{"formula": "LiC6", "sg": "P6/mmm", "xc": "DFT-PBEsol", "atomic volume [Å^3/atom]": 8.4}
{"formula": "CrNbC2", "sg": "P-6m2", "xc": "MACE-MPA-0 (machine-learned potential)", "arithmetic mean of the Voigt and Reuss shear moduli [GPa]": 112.1, "Hill Young's modulus EH [GPa]": 299.6, "C11 [GPa]": 425.9, "C12 [GPa]": 218.3, "C13 [GPa]": 233.6, "C33 [GPa]": 533.5}
{"formula": "SnCO4", "sg": "I-4", "case": "biaxially strained by +1.2% in the (001) plane", "xc": "DFT-PBE", "atomic volume [Å^3/atom]": 13.2}
{"formula": "ordered HgSe0.5Te0.5", "sg": "R3m", "xc": "SevenNet-l3i5 (machine-learned potential)", "atomic volume [Å^3/atom]": 34.0}
{"formula": "ordered Sn0.5Si0.5O2", "sg": "P63", "xc": "MACE-MPA-0 (machine-learned potential)", "minimum optical phonon frequency ω_min at the Γ point (imaginary modes negative) [1/cm]": -66.14}
{"formula": "MgNi2O3", "sg": "P-3m1", "case": "biaxially strained by -3% in the (0001) plane", "xc": "DFT (r2SCAN)", "magnetization M [Bohr magnetons per atom]": 0.67}
{"formula": "PtPd2IrSi4", "sg": "Pm", "xc": "SevenNet-l3i5 (machine-learned potential)", "arithmetic mean of the Voigt and Reuss shear moduli [GPa]": 37.67, "Hill Young's modulus EH [GPa]": 105.0, "Poisson's ratio (Voigt–Reuss–Hill average)": 0.393, "polycrystalline longitudinal sound velocity [km/s]": 4.663, "transverse elastic wave velocity in the polycrystal [km/s]": 1.956, "Debye temperature from elastic constants [K]": 266.9}
{"formula": "SnTeO5", "sg": "Amm2", "xc": "DFT-PBEsol", "atomic volume [Å^3/atom]": 14.1}